DFT results

r2SCAN+SOC gives a (110)-oriented surface of Zr₅Rh₄Cu intermetallic (#123) (9.3 Å film) a work function Φ of 3.82 eV.

HSE06 gives the (100) surface of HfCu2Si2 (I4/mmm) (3.7 Å film) a work function Φ of 4.30 eV.

r2SCAN predicts that a (0001)-oriented surface of Ir₃Rh intermetallic (#194) (11.0 Å film) has a work function Φ of 5.57 eV.

PBEsol gives a (001)-oriented surface of Ti₂Rh intermetallic (#63) (4.3 Å film) a work function Φ of 4.20 eV.